Simulation summary

Formula  Symmetry  Functional  Result
Ce1 In3 Na4 S8  No. 166  r²SCAN  electrons per atom (filled shells, Ce 4f) 1.3; band centre from the Fermi level (filled shells, Ce 4f) -0.36 eV
CsCr4VSe8  P-1  r²SCAN  electrons per atom (filled shells, Cs 5p) 6.0; band centre from the valence band top (filled shells, Cs 5p) -8.96 eV; electrons per atom (filled shells, Cr 3d) 4.7; band centre from the valence band top (filled shells, Cr 3d) -2.44 eV; electrons per atom (filled shells, V 3d) 3.6; band centre from the valence band top (filled shells, V 3d) -1.83 eV
Cu2 La1 O2 Pu1 Se2  No. 99  r²SCAN  electrons per atom (filled shells, Se 4p) 4.8; band centre from the valence band top (filled shells, Se 4p) -4.38 eV
Br5 Pu1 Sn1  No. 2  r2SCAN+rVV10  electrons per atom (filled shells, Pu 6d) 1.9; electrons per atom (filled shells, Pu 5f) 5.3; band centre from the valence band top (filled shells, Pu 5f) -0.62 eV; electrons per atom (filled shells, Sn 5s) 1.9; band centre from the valence band top (filled shells, Sn 5s) -4.97 eV; electrons per atom (filled shells, Sn 5p) 1.5
Ca1 Cu1 O4 Rh1  No. 15  r2SCAN+U  electrons per atom (filled shells, Cu 3d) 9.3; band centre from the Fermi level (filled shells, Cu 3d) -3.96 eV; electrons per atom (filled shells, Rh 4d) 7.0; band centre from the Fermi level (filled shells, Rh 4d) -3.24 eV; electrons per atom (filled shells, O 2p) 5.0; band centre from the Fermi level (filled shells, O 2p) -3.58 eV
N2 Pu2 Se1  No. 164  r²SCAN  electrons per atom (filled shells, Se 4p) 4.3; band centre from the valence band top (filled shells, Se 4p) -2.70 eV
Am1 Na1 O12 Sr2 Ti4  No. 111  r²SCAN  electrons per atom (filled shells, O 2p) 5.0; band centre from the valence band top (filled shells, O 2p) -3.39 eV
O3 Tb1 V1  No. 14  r2SCAN+U  electrons per atom (filled shells, Tb 5d) 1.2; band centre from the valence band top (filled shells, Tb 5d) -4.72 eV; electrons per atom (filled shells, V 3d) 3.1; band centre from the valence band top (filled shells, V 3d) -2.45 eV; electrons per atom (filled shells, O 2p) 5.0; band centre from the valence band top (filled shells, O 2p) -4.17 eV
Fe1 N2 Sr1  No. 14  r²SCAN  electrons per atom (filled shells, Fe 3d) 6.2; band centre from the Fermi level (filled shells, Fe 3d) -3.81 eV; electrons per atom (filled shells, N 2p) 4.3; band centre from the Fermi level (filled shells, N 2p) -3.74 eV
Cr1 Mn4 Ti5  No. 123  r²SCAN  electrons per atom (filled shells, Ti 3d) 2.9; band centre from the Fermi level (filled shells, Ti 3d) -1.75 eV; electrons per atom (filled shells, Cr 3d) 5.0; band centre from the Fermi level (filled shells, Cr 3d) -2.36 eV; electrons per atom (filled shells, Mn 3d) 5.9; band centre from the Fermi level (filled shells, Mn 3d) -1.71 eV
Ca6SiN2  C2/m  r2SCAN+rVV10  electrons per atom (filled shells, Si 3p) 4.3; band centre from the valence band top (filled shells, Si 3p) -1.30 eV; electrons per atom (filled shells, N 2p) 4.9; band centre from the valence band top (filled shells, N 2p) -2.18 eV
BaLa2Pt  R3m  r²SCAN  electrons per atom (filled shells, Pt 5d) 8.8; band centre from the Fermi level (filled shells, Pt 5d) -4.04 eV
Bi3 K3 Np1 S8  No. 166  r2SCAN+rVV10  electrons per atom (filled shells, Np 5f) 3.9; band centre from the valence band top (filled shells, Np 5f) -0.71 eV; electrons per atom (filled shells, S 3p) 4.8; band centre from the valence band top (filled shells, S 3p) -2.13 eV
K2Cr2UTe6  C2/m  r2SCAN+rVV10  electrons per atom (filled shells, K 3p) 6.0; band centre from the valence band top (filled shells, K 3p) -14.50 eV; electrons per atom (filled shells, Cr 3d) 4.8; band centre from the valence band top (filled shells, Cr 3d) -2.10 eV; electrons per atom (filled shells, U 6d) 2.4; electrons per atom (filled shells, U 5f) 3.0
Co1 Mn2 Pt9  No. 123  r²SCAN  electrons per atom (filled shells, Mn 3d) 5.5; band centre from the Fermi level (filled shells, Mn 3d) -2.90 eV; electrons per atom (filled shells, Co 3d) 7.5; band centre from the Fermi level (filled shells, Co 3d) -3.02 eV; electrons per atom (filled shells, Pt 5d) 9.0; band centre from the Fermi level (filled shells, Pt 5d) -3.53 eV
Cs2 Mn1 Pu2 Se6  No. 12  r2SCAN+rVV10  electrons per atom (filled shells, Cs 5p) 6.0; band centre from the valence band top (filled shells, Cs 5p) -8.76 eV; electrons per atom (filled shells, Mn 3d) 5.3; band centre from the valence band top (filled shells, Mn 3d) -3.00 eV; electrons per atom (filled shells, Pu 6d) 2.3; electrons per atom (filled shells, Pu 5f) 5.1